Computed values

compound & case & functional & remark & result \\
\hline
amorphous As2Se3 & one H2O molecule, at one cell's lowest site, centred 2.62 Å from the nearest atom of the undisturbed glass, closest contact H to Se 2.44 Å, at rest & r2SCAN+rVV10 & a learned potential made the glass & Bader charge of the molecule -0.06 e; longest bond length in the molecule 0.977 Å; largest displacement of an atom of the glass 0.37 Å; strain energy of the glass 0.09 eV \\
non-crystalline SiOₓ of composition x = 1.5 (Si44O66 cell) & one NH3 molecule, transition state with closest guest–host pair H···O at 2.32 Å, in one cell's bottleneck centred 2.77 Å from the nearest atom of the glass without the guest & r2SCAN+rVV10 & the glass is a bond-switching model; for the intact gas, which may also react with the glass; the gas only turns or shifts at the saddle; one of the path's saddles is unconfirmed, so the barrier may be too low & Bader charge of the molecule 0.01 e; longest bond length in the molecule 1.017 Å; largest displacement of an atom of the glass 0.14 Å; strain energy of the glass 0.07 eV \\
WO3 (amorphous) & one H2 molecule, solute at rest in its lowest-energy site in one amorphous cell, centred 2.9 Å from the nearest atom of the solute-free host, minimum solute–host separation r(H–O) = 2.67 Å & r2SCAN+rVV10 & a learned potential made the glass; its cells are open ones, with large voids; a structure isn't fully relaxed & Bader charge of the molecule 0.01 e; bond length in the molecule 0.746 Å; largest displacement of an atom of the glass 0.06 Å; strain energy of the glass 0.00 eV \\
GeO2 (amorphous) & one H2 molecule, solute at rest in its lowest-energy site in one amorphous cell, centred 3.01 Å from the nearest atom of the solute-free host, minimum solute–host separation r(H–O) = 2.75 Å & r2SCAN+rVV10 & a learned potential made the glass & Bader charge of the molecule 0.00 e; bond length in the molecule 0.748 Å; largest displacement of an atom of the glass 0.03 Å; strain energy of the glass 0.00 eV \\
Al2O3 (amorphous) & one triplet O2 molecule, most favorable site in one cell, center to nearest glass atom 2.23 Å before insertion, shortest contact after insertion 2.41 Å for O–O, no thermal motion & r2SCAN+rVV10 & a learned potential made the glass; the search can miss sites where the gas takes an electron or reacts & Bader charge of the molecule -0.11 e; share of the free molecule's spin that stays on it 0.96; bond length in the molecule 1.226 Å; largest displacement of an atom of the glass 0.20 Å; strain energy of the glass 0.20 eV \\